We ran rev-vdW-DF2 on NbO4W [P-3m1, No. 164] and found that its formation energy from the elements is -2.23 eV per atom.
When Nb3O8Zr [I-42m, No. 121] is calculated with PBEsol, the formation energy from the elements is -2.73 eV per atom.
We ran WC on AgAl4Ni3 [Cmmm, No. 65] (remark: doubtful: it includes the strain energy of another functional's geometry) and found that its formation energy from the elements is -0.49 eV per atom.
We ran PBE+D3(BJ) on Al2AsP [R3m, No. 160] (remark: doubtful: it includes the strain energy of another functional's geometry) and found that its formation energy from the elements is -0.49 eV per atom.
We ran MS2 on TeSe5 [C2] (C2 order with 33% unlike pairs) (remark: doubtful: it includes the strain energy of another functional's geometry) and found that its formation energy from the elements is 0.04 eV per atom.
When CsInO2 [P63/mmc] is calculated with WC (remark: doubtful: it includes the strain energy of another functional's geometry), the formation energy from the elements is -1.50 eV per atom.
When O4Sn3Sr [Cm, No. 8] is calculated with rev-vdW-DF2, the formation energy from the elements is -1.69 eV per atom.
When Au2Li4PbSn [R3m, No. 160] is calculated with PBEsol+D3(BJ) (remark: doubtful: it includes the strain energy of another functional's geometry), the formation energy from the elements is -0.51 eV per atom.
We ran MACE-MPA-0 (machine-learned potential) on Cu3SSe2 [Cmcm, No. 63] and found that its formation energy from the elements is -0.18 eV per atom.
When Ag5BrCl4 [I4/mmm, No. 139] is calculated with PBEsol, the formation energy from the elements is -0.41 eV per atom.
When MoNa2O6Ti [P4/mmm, No. 123] is calculated with LDA (remark: doubtful: it includes the strain energy of another functional's geometry), the formation energy from the elements is -2.57 eV per atom.
We ran r²SCAN on HfTaC2 [R-3m] (remark: doubtful: it includes the strain energy of another functional's geometry) and found that its formation energy from the elements is -1.00 eV per atom.